Calculated properties

compound  symmetry  functional  remark  net moment [μB/atom]
KBiO3  P6322  r2SCAN+rVV10  -  0.00
Li3Ti8N12  Cmmm, No. 65  r²SCAN  -  0.00
K4Na14Ba9O18  C2/m, No. 12  r2SCAN+rVV10  -  0.00
InGaW6Te6  P-6, No. 174  r²SCAN  -  0.00
PdPt5  C2/m  r²SCAN  the magnetic order is undecided  0.20
ZnAl2GeP4  I-42m, No. 121  HSE  -  0.00
CdTiO3  Pnma  HSE06+D3  -  0.00
TiW  Pm-3m, No. 221  r²SCAN  -  0.00
In2AlN3  Imm2, No. 44  r2SCAN+rVV10  -  0.00
Li2Sn2Te3  R-3m, No. 166  r²SCAN  -  0.00
Ce2Ac2O7  Fd-3m, No. 227  r2SCAN+rVV10  -  0.00
Pt3Rh4Se13  P-3, No. 147  r2SCAN+rVV10  -  0.00
SrMgSbBr  R-3m, No. 166  r2SCAN+rVV10  -  0.00
TlCoTe2  P-3m1, No. 164  r2SCAN+rVV10  -  0.00
Li2CdGeO4  Pmn21, No. 31  r²SCAN  -  0.00
kagome-staircase cobalt(II) orthovanadate  -  r2SCAN+U  -  0.69
Cu2HfI6  P-3, No. 147  r2SCAN+D4  -  0.00
Ni13Pd5In6N4  P4/mmm  r²SCAN  -  0.00
Ti6TaC7  R-3, No. 148  r²SCAN  -  0.00
Ca3Mo2O9  Pnma, No. 62  r²SCAN  -  0.00
Cu7O4  R-3m, No. 166  r²SCAN  the magnetic order is undecided  0.08
ScSiTe  P-3m1, No. 164  r²SCAN  -  0.00
La5Ni2PtGa2Si3BrF  P3m1, No. 156  r2SCAN+rVV10  the magnetic order is undecided  0.01
double perovskite Ba2MnMoO6  -  r2SCAN+U  -  0.00